Calculated properties

NH2 adsorbed on Mo(321) precovered with 1.8 acac per nm², 1.67 nm² cell, acac: acetylacetonate by r2SCAN+rVV10//rev-vdW-DF2 (remark: the same calculation in rev-vdW-DF2 missed its lab check on clean surfaces; the layer has a lower arrangement that the search missed) → formation energy (against NH3(g) and H2(g)) -1.81 eV
CHOH adsorbed on Ru(10-15) precovered with 0.6 cymene per nm², 1.69 nm² cell, cymene: p-cymene by RPBE//rev-vdW-DF2 (remark: the same calculation in rev-vdW-DF2 missed its lab check on clean surfaces; the search may have missed a lower arrangement of the layer) → formation energy (against CH4(g), H2O(g) and H2(g)) 1.43 eV
CHOH adsorbed on Ir(111) precovered with 1.9 acac per nm², 1.61 nm² cell, acac: acetylacetonate by rev-vdW-DF2 (remark: this method missed its lab check on clean surfaces) → formation energy (against CH4(g), H2O(g) and H2(g)) 0.90 eV